DFT results

Crystal; Theory; Remark; Result
LaOCl on MgPSe3; HSE06 with r2SCAN's spin-orbit shift; -; "calculated E_g(MgPSe₃) 3.04 eV; calculated E_g(LaOCl) 5.90 eV"
1L-CaI₂/1L-phosphorene; HSE06 with r2SCAN's spin-orbit shift; -; "calculated E_g(phosphorene) 1.55 eV; calculated E_g(CaI₂) 4.65 eV"
CaI2 on In2Se3-oct; HSE06 with r2SCAN's spin-orbit shift; -; "calculated E_g(In₂Se₃-oct) 1.50 eV; calculated E_g(CaI₂) 4.65 eV"
1L-CaFI/1L-ZrSe₂; HSE06 with r2SCAN's spin-orbit shift; -; "calculated E_g(ZrSe₂) 1.08 eV; calculated E_g(CaFI) 5.25 eV"
ScOBr on MoTe2; HSE06 with r2SCAN's spin-orbit shift; -; "calculated E_g(MoTe₂) 1.37 eV; calculated E_g(ScOBr) 4.83 eV"
1L-Mo₀.₂₅W₀.₇₅Te₂/1L-MoSe₂; HSE06 with r2SCAN's spin-orbit shift; -; "calculated E_g(MoSe₂) 1.79 eV; calculated E_g(Mo₀.₂₅W₀.₇₅Te₂) 1.22 eV"
1L-WTeS/1L-HfSe₂; HSE06 with r2SCAN's spin-orbit shift; -; "calculated E_g(HfSe₂) 1.13 eV; calculated E_g(WTeS) 1.65 eV"
1L-MoTeS/1L-PdSe₂; HSE06 with r2SCAN's spin-orbit shift; -; "calculated E_g(PdSe₂) 2.25 eV; calculated E_g(MoTeS) 1.49 eV"
1L-CH/1L-GeSe; HSE06 with r2SCAN's spin-orbit shift; -; "calculated E_g(GeSe) 1.82 eV; calculated E_g(CH) 4.32 eV"
1L-WSeTe/1L-PtTeSe; HSE06 with r2SCAN's spin-orbit shift; unreliable, as it has next to no gap; "calculated E_g(PtTeSe) 1.13 eV; calculated E_g(WSeTe) 1.49 eV"
1L-MgCl₂/1L-SnS₂; HSE06 with r2SCAN's spin-orbit shift; -; "calculated E_g(SnS₂) 2.46 eV; calculated E_g(MgCl₂) 7.44 eV"
1L-YOI/1L-HfS₂; HSE06 with r2SCAN's spin-orbit shift; -; "calculated E_g(HfS₂) 2.01 eV; calculated E_g(YOI) 4.44 eV"
1L-GeS/1L-PbI₂; HSE06 with r2SCAN's spin-orbit shift; -; "calculated E_g(PbI₂) 2.54 eV; calculated E_g(GeS) 2.38 eV"
1L-SiH/1L-Sb₂Te₃; HSE06 with r2SCAN's spin-orbit shift; -; "calculated E_g(Sb₂Te₃) 0.718 eV; calculated E_g(SiH) 2.91 eV"
1L-InSe/1L-MoTeS; HSE06 with r2SCAN's spin-orbit shift; -; "calculated E_g(MoTeS) 1.49 eV; calculated E_g(InSe) 2.39 eV"
Bi2Te3 on SnSe; HSE06 with r2SCAN's spin-orbit shift; unreliable, as it has next to no gap; calculated E_g(SnSe) 1.51 eV
1L-WTeS/1L-Cu₂WS₄; HSE06 with r2SCAN's spin-orbit shift; -; "calculated E_g(Cu₂WS₄) 2.48 eV; calculated E_g(WTeS) 1.65 eV"
1L-SnS/1L-ZrNBr; HSE06 with r2SCAN's spin-orbit shift; -; "calculated E_g(ZrNBr) 2.58 eV; calculated E_g(SnS) 2.13 eV"
1L-ZrNBr/1L-HfS₂; HSE06 with r2SCAN's spin-orbit shift; -; "calculated E_g(HfS₂) 2.01 eV; calculated E_g(ZrNBr) 2.58 eV"
1L-LaOI/1L-BiOBr; HSE06 with r2SCAN's spin-orbit shift; -; "calculated E_g(BiOBr) 3.08 eV; calculated E_g(LaOI) 4.50 eV"
1L-SnS/1L-PtTeSe; HSE06 with r2SCAN's spin-orbit shift; -; "calculated E_g(PtTeSe) 1.13 eV; calculated E_g(SnS) 2.13 eV"
1L-MoSTe/1L-PtSe₂; HSE06 with r2SCAN's spin-orbit shift; -; "calculated E_g(PtSe₂) 1.74 eV; calculated E_g(MoSTe) 1.49 eV"
Sb2Te2Se on PtTeS; HSE06 with r2SCAN's spin-orbit shift; unreliable, as it has next to no gap; "calculated E_g(PtTeS) 1.23 eV; calculated E_g(Sb₂Te₂Se) 0.762 eV"
PtSSe on PdSe2; HSE06 with r2SCAN's spin-orbit shift; -; "calculated E_g(PdSe₂) 2.25 eV; calculated E_g(PtSSe) 2.11 eV"